r2SCAN shifted to the HSE06 gap gives KGaTi2O6 (space group #15) a direct absorption edge (α = 1 μm⁻¹) of 5.18 eV, a calculated absorption edge offset above E_g of 0.02 eV, a direct absorption edge (α = 10 μm⁻¹) of 5.35 eV, an optical absorption coefficient for vertical transitions at a wavelength of 589 nm of 0.00 per μm and an ideal solar cell efficiency for a 0.5 μm thick absorber with direct absorption only of 0.0 %.

r2SCAN+rVV10 shifted to the HSE06 gap gives C10H18Cl2CoN6 (space group P-1) a direct absorption edge (α = 1 μm⁻¹) of 3.93 eV, a calculated absorption edge offset above E_g of 0.01 eV, a direct absorption edge (α = 10 μm⁻¹) of 4.32 eV, an optical absorption coefficient for vertical transitions at a wavelength of 589 nm of 0.00 per μm and an ideal solar cell efficiency for a 0.5 μm thick absorber with direct absorption only of 0.1 %.

r2SCAN shifted to the HSE06 gap gives NaEuTi2O6 (space group #31) a direct absorption edge (α = 1 μm⁻¹) of 2.98 eV, a calculated absorption edge offset above E_g of 0.04 eV, a direct absorption edge (α = 10 μm⁻¹) of 3.02 eV, an optical absorption coefficient for vertical transitions at a wavelength of 589 nm of 0.00 per μm and an ideal solar cell efficiency for a 0.5 μm thick absorber with direct absorption only of 4.7 %.

r2SCAN shifted to the HSE06 gap predicts that Rb4GeO4 (space group #14) has a direct absorption edge (α = 1 μm⁻¹) of 4.79 eV, a calculated absorption edge offset above E_g of 0.59 eV, a direct absorption edge (α = 10 μm⁻¹) of 5.55 eV, an optical absorption coefficient for vertical transitions at a wavelength of 589 nm of 0.00 per μm and an ideal solar cell efficiency for a 0.5 μm thick absorber with direct absorption only of 0.0 %.

r2SCAN+U shifted to the HSE06 gap gives La2ZnMnO6 (space group #148) a direct absorption edge (α = 1 μm⁻¹) of 3.60 eV, a calculated absorption edge offset above E_g of 0.01 eV, a direct absorption edge (α = 10 μm⁻¹) of 3.86 eV, an optical absorption coefficient for vertical transitions at a wavelength of 589 nm of 0.00 per μm and an ideal solar cell efficiency for a 0.5 μm thick absorber with direct absorption only of 0.9 %.

r2SCAN+rVV10 shifted to the HSE06 gap gives CsKSe (space group #62) a direct absorption edge (α = 1 μm⁻¹) of 3.32 eV, a calculated absorption edge offset above E_g of 0.13 eV, a direct absorption edge (α = 10 μm⁻¹) of 4.01 eV, an optical absorption coefficient for vertical transitions at a wavelength of 589 nm of 0.00 per μm and an ideal solar cell efficiency for a 0.5 μm thick absorber with direct absorption only of 2.1 %.

r2SCAN+rVV10 shifted to the HSE06 gap gives Rb2K3InBr6 (space group #12) a direct absorption edge (α = 1 μm⁻¹) of 4.11 eV, a calculated absorption edge offset above E_g of 0.04 eV, a direct absorption edge (α = 10 μm⁻¹) of 4.46 eV, an optical absorption coefficient for vertical transitions at a wavelength of 589 nm of 0.00 per μm and an ideal solar cell efficiency for a 0.5 μm thick absorber with direct absorption only of 0.0 %.

r2SCAN+U shifted to the HSE06 gap gives Rb2NaFeOF5 (space group #107) a direct absorption edge (α = 1 μm⁻¹) of 3.80 eV, a calculated absorption edge offset above E_g of 0.22 eV, a direct absorption edge (α = 10 μm⁻¹) of 5.12 eV, an optical absorption coefficient for vertical transitions at a wavelength of 589 nm of 0.00 per μm and an ideal solar cell efficiency for a 0.5 μm thick absorber with direct absorption only of 0.3 %.

r2SCAN shifted to the HSE06 gap gives RbCrPuO6 (space group #4) a direct absorption edge (α = 1 μm⁻¹) of 3.10 eV, a calculated absorption edge offset above E_g of 0.04 eV, a direct absorption edge (α = 10 μm⁻¹) of 3.39 eV, an optical absorption coefficient for vertical transitions at a wavelength of 589 nm of 0.00 per μm and an ideal solar cell efficiency for a 0.5 μm thick absorber with direct absorption only of 3.5 %.

r2SCAN+rVV10 shifted to the HSE06 gap predicts that Na3CuBr4 (space group I-42m) has a direct absorption edge (α = 1 μm⁻¹) of 3.64 eV, a calculated absorption edge offset above E_g of 0.06 eV, a direct absorption edge (α = 10 μm⁻¹) of 5.43 eV, an optical absorption coefficient for vertical transitions at a wavelength of 589 nm of 0.00 per μm and an ideal solar cell efficiency for a 0.5 μm thick absorber with direct absorption only of 0.7 %.

r2SCAN+rVV10 shifted to the HSE06 gap gives GaH2Br5 (space group #1) a direct absorption edge (α = 1 μm⁻¹) of 4.70 eV, a calculated absorption edge offset above E_g of 0.04 eV, a direct absorption edge (α = 10 μm⁻¹) of 5.02 eV, an optical absorption coefficient for vertical transitions at a wavelength of 589 nm of 0.00 per μm and an ideal solar cell efficiency for a 0.5 μm thick absorber with direct absorption only of 0.0 %.

r2SCAN shifted to the HSE06 gap gives Cs2Cr2O7 (space group #15) a direct absorption edge (α = 1 μm⁻¹) of 4.39 eV, a calculated absorption edge offset above E_g of 0.03 eV, a direct absorption edge (α = 10 μm⁻¹) of 4.42 eV, an optical absorption coefficient for vertical transitions at a wavelength of 589 nm of 0.00 per μm and an ideal solar cell efficiency for a 0.5 μm thick absorber with direct absorption only of 0.0 %.

r2SCAN+rVV10 shifted to the HSE06 gap gives Ca2PbBr6 (space group #12) a direct absorption edge (α = 1 μm⁻¹) of 4.35 eV, a calculated absorption edge offset above E_g of 0.06 eV, a direct absorption edge (α = 10 μm⁻¹) of 4.98 eV, an optical absorption coefficient for vertical transitions at a wavelength of 589 nm of 0.00 per μm and an ideal solar cell efficiency for a 0.5 μm thick absorber with direct absorption only of 0.0 %.

r2SCAN+rVV10 shifted to the HSE06 gap gives C14H13PS (space group #4) a direct absorption edge (α = 1 μm⁻¹) of 4.24 eV, a calculated absorption edge offset above E_g of 0.03 eV, a direct absorption edge (α = 10 μm⁻¹) of 4.51 eV, an optical absorption coefficient for vertical transitions at a wavelength of 589 nm of 0.00 per μm and an ideal solar cell efficiency for a 0.5 μm thick absorber with direct absorption only of 0.0 %.

r2SCAN shifted to the HSE06 gap predicts that ordered Sr2CuW0.8Mo0.2O6 (space group #87) has a direct absorption edge (α = 1 μm⁻¹) of 3.45 eV, a calculated absorption edge offset above E_g of 0.31 eV, a direct absorption edge (α = 10 μm⁻¹) of 4.01 eV, an optical absorption coefficient for vertical transitions at a wavelength of 589 nm of 0.00 per μm and an ideal solar cell efficiency for a 0.5 μm thick absorber with direct absorption only of 1.4 %.

r2SCAN shifted to the HSE06 gap gives In(OH)3 (space group R-3) a direct absorption edge (α = 1 μm⁻¹) of 5.28 eV, a calculated absorption edge offset above E_g of 0.65 eV, a direct absorption edge (α = 10 μm⁻¹) of 5.80 eV, an optical absorption coefficient for vertical transitions at a wavelength of 589 nm of 0.00 per μm and an ideal solar cell efficiency for a 0.5 μm thick absorber with direct absorption only of 0.0 %.

r2SCAN+rVV10 shifted to the HSE06 gap predicts that NaTlNpCl5 (space group #15) has a direct absorption edge (α = 1 μm⁻¹) of 3.84 eV, a calculated absorption edge offset above E_g of 0.27 eV, a direct absorption edge (α = 10 μm⁻¹) of 5.06 eV, an optical absorption coefficient for vertical transitions at a wavelength of 589 nm of 0.00 per μm and an ideal solar cell efficiency for a 0.5 μm thick absorber with direct absorption only of 0.3 %.

r2SCAN+U shifted to the HSE06 gap predicts that LiCr2TaO6 (space group #146) has a direct absorption edge (α = 1 μm⁻¹) of 4.45 eV, a calculated absorption edge offset above E_g of 0.08 eV, a direct absorption edge (α = 10 μm⁻¹) of 4.65 eV, an optical absorption coefficient for vertical transitions at a wavelength of 589 nm of 0.00 per μm and an ideal solar cell efficiency for a 0.5 μm thick absorber with direct absorption only of 0.0 %.

r2SCAN+rVV10 shifted to the HSE06 gap predicts that Mg(N3)2·6H2O (space group #69) has a direct absorption edge (α = 1 μm⁻¹) of 6.12 eV, a calculated absorption edge offset above E_g of 0.11 eV, a direct absorption edge (α = 10 μm⁻¹) of 6.16 eV, an optical absorption coefficient for vertical transitions at a wavelength of 589 nm of 0.00 per μm and an ideal solar cell efficiency for a 0.5 μm thick absorber with direct absorption only of 0.0 %.

r2SCAN+U shifted to the HSE06 gap predicts that Cr2W3O12 (space group R-3) has a direct absorption edge (α = 1 μm⁻¹) of 4.75 eV, a calculated absorption edge offset above E_g of 0.02 eV, a direct absorption edge (α = 10 μm⁻¹) of 5.01 eV, an optical absorption coefficient for vertical transitions at a wavelength of 589 nm of 0.00 per μm and an ideal solar cell efficiency for a 0.5 μm thick absorber with direct absorption only of 0.0 %.

r2SCAN shifted to the HSE06 gap predicts that apatite-type Pb5V3O12F has a direct absorption edge (α = 1 μm⁻¹) of 4.25 eV, a calculated absorption edge offset above E_g of 0.20 eV, a direct absorption edge (α = 10 μm⁻¹) of 4.31 eV, an optical absorption coefficient for vertical transitions at a wavelength of 589 nm of 0.00 per μm and an ideal solar cell efficiency for a 0.5 μm thick absorber with direct absorption only of 0.0 %.

r2SCAN shifted to the HSE06 gap predicts that TlNpNbO6 (space group P-31c) has a direct absorption edge (α = 1 μm⁻¹) of 3.03 eV, a calculated absorption edge offset above E_g of 0.44 eV, a direct absorption edge (α = 10 μm⁻¹) of 3.65 eV, an optical absorption coefficient for vertical transitions at a wavelength of 589 nm of 0.00 per μm and an ideal solar cell efficiency for a 0.5 μm thick absorber with direct absorption only of 3.2 %.

r2SCAN+U shifted to the HSE06 gap predicts that NaFe(SeO4)2 (space group C2/m) has a direct absorption edge (α = 1 μm⁻¹) of 3.89 eV, a calculated absorption edge offset above E_g of 0.26 eV, a direct absorption edge (α = 10 μm⁻¹) of 4.22 eV, an optical absorption coefficient for vertical transitions at a wavelength of 589 nm of 0.00 per μm and an ideal solar cell efficiency for a 0.5 μm thick absorber with direct absorption only of 0.2 %.

r2SCAN shifted to the HSE06 gap predicts that Cs2AlHF4 (space group #123) has a direct absorption edge (α = 1 μm⁻¹) of 6.32 eV, a calculated absorption edge offset above E_g of 0.75 eV, a direct absorption edge (α = 10 μm⁻¹) of 7.71 eV, an optical absorption coefficient for vertical transitions at a wavelength of 589 nm of 0.00 per μm and an ideal solar cell efficiency for a 0.5 μm thick absorber with direct absorption only of 0.0 %.

r2SCAN+rVV10 shifted to the HSE06 gap predicts that C15H15FN2OS (space group #9) has a direct absorption edge (α = 1 μm⁻¹) of 3.34 eV, a calculated absorption edge offset above E_g of 0.04 eV, a direct absorption edge (α = 10 μm⁻¹) of 3.46 eV, an optical absorption coefficient for vertical transitions at a wavelength of 589 nm of 0.00 per μm and an ideal solar cell efficiency for a 0.5 μm thick absorber with direct absorption only of 2.0 %.

r2SCAN+U shifted to the HSE06 gap predicts that ZnFeSi4O10 (space group #130) has a direct absorption edge (α = 1 μm⁻¹) of 5.54 eV, a calculated absorption edge offset above E_g of 1.29 eV, a direct absorption edge (α = 10 μm⁻¹) of 5.91 eV, an optical absorption coefficient for vertical transitions at a wavelength of 589 nm of 0.00 per μm and an ideal solar cell efficiency for a 0.5 μm thick absorber with direct absorption only of 0.0 %.

r2SCAN shifted to the HSE06 gap predicts that Na2ZnS2 (space group #72) has a direct absorption edge (α = 1 μm⁻¹) of 3.62 eV, a calculated absorption edge offset above E_g of 0.05 eV, a direct absorption edge (α = 10 μm⁻¹) of 4.52 eV, an optical absorption coefficient for vertical transitions at a wavelength of 589 nm of 0.00 per μm and an ideal solar cell efficiency for a 0.5 μm thick absorber with direct absorption only of 0.8 %.

r2SCAN+U+rVV10 shifted to the HSE06 gap gives MnGa2Br4Cl4 (space group #12) a direct absorption edge (α = 1 μm⁻¹) of 4.69 eV, a calculated absorption edge offset above E_g of 0.22 eV, a direct absorption edge (α = 10 μm⁻¹) of 5.33 eV, an optical absorption coefficient for vertical transitions at a wavelength of 589 nm of 0.00 per μm and an ideal solar cell efficiency for a 0.5 μm thick absorber with direct absorption only of 0.0 %.

r2SCAN+rVV10 shifted to the HSE06 gap predicts that C4H10O2SSn (space group Pnma) has a direct absorption edge (α = 1 μm⁻¹) of 5.29 eV, a calculated absorption edge offset above E_g of 0.07 eV, a direct absorption edge (α = 10 μm⁻¹) of 6.03 eV, an optical absorption coefficient for vertical transitions at a wavelength of 589 nm of 0.00 per μm and an ideal solar cell efficiency for a 0.5 μm thick absorber with direct absorption only of 0.0 %.

r2SCAN shifted to the HSE06 gap + SOC predicts that Na2Bi(AsO4)(CO3) (space group #11) has a direct absorption edge (α = 1 μm⁻¹) of 4.35 eV, a calculated absorption edge offset above E_g of 0.06 eV, a direct absorption edge (α = 10 μm⁻¹) of 4.45 eV, an optical absorption coefficient for vertical transitions at a wavelength of 589 nm of 0.00 per μm and an ideal solar cell efficiency for a 0.5 μm thick absorber with direct absorption only of 0.0 %.

r2SCAN+U shifted to the HSE06 gap predicts that LiCoF6 (space group #2) has a direct absorption edge (α = 1 μm⁻¹) of 2.86 eV, a calculated absorption edge offset above E_g of 0.06 eV, a direct absorption edge (α = 10 μm⁻¹) of 2.96 eV, an optical absorption coefficient for vertical transitions at a wavelength of 589 nm of 0.00 per μm and an ideal solar cell efficiency for a 0.5 μm thick absorber with direct absorption only of 6.2 %.

r2SCAN+U+rVV10 shifted to the HSE06 gap gives C2H12Fe2N2O10P2 (space group #14) a direct absorption edge (α = 1 μm⁻¹) of 3.82 eV, a calculated absorption edge offset above E_g of 0.04 eV, a direct absorption edge (α = 10 μm⁻¹) of 4.34 eV, an optical absorption coefficient for vertical transitions at a wavelength of 589 nm of 0.00 per μm and an ideal solar cell efficiency for a 0.5 μm thick absorber with direct absorption only of 0.2 %.